Calculated properties

Formula, Method, Shortest bond from adsorbate Mo to surface Si [Å], Shortest bond from adsorbate Mo to surface Mo [Å], Longest Mo-P bond length within the adsorbate [Å], Longest F-P bond length within the adsorbate [Å]
"Mo(PF3)2/MoSi2(10-11) (hexagonal phase, Si termination)", rev-vdW-DF2, 2.47, 2.92, 2.37, 1.59